Simulation summary

* amorphous Si2N2O surface bearing 1.7 NH2, 3.4 OH and 3.4 NH nm⁻², surface N atom (bonded to 2 Si, and to O of the adsorbate; 2.8 Å below the adsorbate-free surface's top heavy atom) beside adsorbed atomic O, coverage 0.85 per nm²: r2SCAN ΔSCF on r2SCAN+rVV10 geometries (remark: its lab check passed, but had no case like this; one small patch, and a learned potential made the glass; the surface is metastable, as it has a lower form; a bond of the surface opens) core-level N 1s binding energy (from the vacuum level of the adsorbate-free surface, calibrated to one measured line) 403.61 eV, core-level N 1s binding-energy shift (relative to the substrate's own line) 1.41 eV, initial-state part of the N 1s shift (relative to the substrate's own line) 1.36 eV, final-state (screening) part of the N 1s shift (relative to the substrate's own line) 0.05 eV
* amorphous Ta2O5 surface at a coverage of 4.7 OH per nm², N atom (in C8H20N2OTa; bonded to C and Ta) of the adsorbed product of the step O-Ta(NtBu)(NEt2)2* + H2O → O-Ta(NtBu)(NEt2)(OH)* + HNEt2 (earlier: Ta(NtBu)(NEt2)3 binds at O-H and loses NEt2 as HNEt2), coverage 0.79 per nm²: HSE06 ΔSCF on r2SCAN+rVV10 geometries (remark: its lab check passed, but had no case like this; one small patch, and a learned potential made the glass; the surface is metastable, as it has a lower form; the product may have lower forms) core-level N 1s binding energy (from the vacuum level of the adsorbate-free surface, calibrated to one measured line) 401.72 eV
* bare AlN(10-10), surface N atom (bonded to 3 Al, and to N of the adsorbate; 0.1 Å below the adsorbate-free surface's top heavy atom) beside intact adsorbed N2O, coverage 1.08 per nm²: r2SCAN ΔSCF on r2SCAN+rVV10 geometries (remark: its lab check passed, but had no case like this) core-level N 1s binding energy (from the vacuum level of the adsorbate-free surface, calibrated to one measured line) 402.58 eV, core-level N 1s binding-energy shift (relative to the substrate's own line) 1.47 eV, initial-state part of the N 1s shift (relative to the substrate's own line) 1.03 eV, final-state (screening) part of the N 1s shift (relative to the substrate's own line) 0.44 eV
* hydroxylated (001) surface of anatase TiO2 with 4.7 terminal OH groups per nm², N atom (bonded to C and N, and to Ti of the surface) of intact adsorbed 1,2,4-triazole, coverage 0.78 per nm²: PBEsol ΔSCF on r2SCAN+rVV10 geometries (remark: the real surface's full reconstruction is left out) core-level N 1s binding energy (from the vacuum level of the adsorbate-free surface, calibrated to one measured line) 405.80 eV
* β-Si3N4(0001) with 6.0 OH and 6.0 NH per nm², surface N atom (bonded to 2 H and 2 Si; donating an H bond to F, donating 2 H bonds to O; 1.3 Å below the adsorbate-free surface's top heavy atom) beside intact adsorbed MoF6, coverage 0.67 per nm²: HSE06 ΔSCF on r2SCAN+rVV10 geometries (remark: its lab check passed, but had no case like this; the surface is metastable, as it has a lower form; a bond of the surface opens) core-level N 1s binding energy (from the vacuum level of the adsorbate-free surface, calibrated to one measured line) 405.81 eV, core-level N 1s binding-energy shift (relative to the substrate's own line) 2.90 eV
* amorphous HfO2 surface at a coverage of 6.7 OH per nm², N atom (in C12H29N3Ta; bonded to C and Ta) of the adsorbed product of the step O-H* + Ta(NtBu)(NEt2)3 → O-Ta(NtBu)(NEt2)2* + HNEt2, coverage 0.84 per nm²: PBEsol ΔSCF on r2SCAN+rVV10 geometries (remark: its lab check passed, but had no case like this; one small patch, and a learned potential made the glass; the product may have lower forms) core-level N 1s binding energy (from the vacuum level of the adsorbate-free surface, calibrated to one measured line) 401.03 eV
* bare Au(111), N atom (in C2H6N; bonded to 2 C, and to 2 Au of the surface) of the adsorbed product of the step SiMe3(NMe2) → SiMe3* + NMe2*, coverage 0.86 per nm²: r2SCAN ΔSCF on r2SCAN+rVV10 geometries (remark: its lab check passed, but had no case like this; the real surface's full reconstruction is left out; the product may have lower forms) core-level N 1s binding energy (from the Fermi level, calibrated to one measured line) 397.34 eV
* clean Si(100)-p(2×2) surface with asymmetric dimers, N atom (in C12H29N3Ta; bonded to C and Ta, and to Si of the surface) of reacted Ta(NtBu)(NEt2)3 (split into C12H29N3Ta (on Si) and C4H10N (on Si)), coverage 0.42 per nm²: PBEsol ΔSCF on r2SCAN+rVV10 geometries (remark: its lab check passed, but had no case like this; other products may be lower) core-level N 1s binding energy (from the vacuum level of the adsorbate-free surface, calibrated to one measured line) 403.11 eV
* clean MgO(100) slab, N atom (bonded to 2 C and Hf, and to Mg of the surface; one of 3 alike) of intact adsorbed Hf(NEtMe)4, coverage 0.71 per nm²: PBEsol ΔSCF on r2SCAN+rVV10 geometries (remark: its lab check passed, but had no case like this) core-level N 1s binding energy (from the vacuum level of the adsorbate-free surface, calibrated to one measured line) 402.46 eV
* clean GaAs(110) slab, N atom (bonded to 3 H, and to Ga of the surface) of intact adsorbed NH3, coverage 0.74 per nm²: r2SCAN ΔSCF on r2SCAN+rVV10 geometries (remark: its lab check passed, but had no case like this) core-level N 1s binding energy (from the vacuum level of the adsorbate-free surface, calibrated to one measured line) 405.40 eV
* bare α-Al2O3(0001), N atom (bonded to 2 C and Si, and to Al of the surface; one of 2 alike) of intact adsorbed SiH2(NMe2)2, coverage 0.73 per nm²: PBEsol ΔSCF on r2SCAN+rVV10 geometries (remark: its lab check passed, but had no case like this; partly dissociated, with a bond stretched by over 18%; a bond of the surface opens) core-level N 1s binding energy (from the vacuum level of the adsorbate-free surface, calibrated to one measured line) 403.91 eV
* (101) face of alpha-cristobalite SiO2 with 2.4 O-bound trimethylsilyl groups and 2.4 OH groups per square nanometre, N atom (in a molecule with no bond to the surface; bonded to 2 C and Si; one of 3 alike) of intact adsorbed SiH(NMe2)3, coverage 0.61 per nm²: PBEsol ΔSCF on r2SCAN+rVV10 geometries (remark: its lab check passed, but had no case like this; one of several forms of this termination) core-level N 1s binding energy (from the vacuum level of the adsorbate-free surface, calibrated to one measured line) 403.58 eV
* TiN(001)/a-SiO2/TiN(001) (+1.7 O/nm²), N atom (bonded to 6 Ti at 2.02 to 2.15 Å; 3.0 Å from the defect's centre; 4.2 Å into the electrode from the electrode's other outer plane) at O on N's site (4.2 Å into the electrode from the electrode's outer plane) in a stack: PBEsol ΔSCF on r2SCAN geometries (remark: atoms' shifts narrowly missed their lab check; one small model of the interface) core-level N 1s binding energy (from the Fermi level, calibrated to one measured line) 397.60 eV, core-level N 1s binding-energy shift (relative to the mean line inside the electrode without the defect) 0.16 eV, initial-state part of the N 1s shift (relative to the mean line inside the electrode without the defect) 0.13 eV, final-state (screening) part of the N 1s shift (relative to the mean line inside the electrode without the defect) 0.03 eV
* bare Cu(111), N atom (bonded to 2 C and Sb) of intact adsorbed Sb(NMe2)3, coverage 1.14 per nm²: RPBE ΔSCF on r2SCAN+rVV10 geometries (remark: its lab check passed, but had no case like this) core-level N 1s binding energy (from the Fermi level, calibrated to one measured line) 397.57 eV
* (001)Si/SiO2 structure (model no. 3), added N atom (bonded to 1 H at 1.01 Å and 2 Si at 1.68 to 1.71 Å; 1.1 Å into the Si from the interface) at a regular Si-Si bond with added NH (charge 0; 1.2 Å into the Si from the interface) in a stack: HSE06 ΔSCF (remark: atoms' shifts narrowly missed their lab check; one small model of the interface) core-level N 1s binding energy (from the valence band maximum of Si, calibrated to one measured line) 396.96 eV
* hydroxylated (0001) surface of wurtzite ZnO with 5.6 bridging OH groups per nm², N atom (in C5H14NOSn; bonded to 2 C and Sn, and to Zn of the surface) of the adsorbed product of the step O-Sn(iPr)(NMe2)2* + H2O → O-Sn(iPr)(NMe2)(OH)* + HNMe2 (earlier: Sn(iPr)(NMe2)3 binds at O-H and loses NMe2 as HNMe2), coverage 0.92 per nm²: r2SCAN ΔSCF on r2SCAN+rVV10 geometries (remark: its lab check passed, but had no case like this; the slab has an unscreened polarization field; the slab's own field lowers the top's lines by roughly 0.2 eV against the substrate's; the product may have lower forms) core-level N 1s binding energy (from the vacuum level of the adsorbate-free surface, calibrated to one measured line) 401.43 eV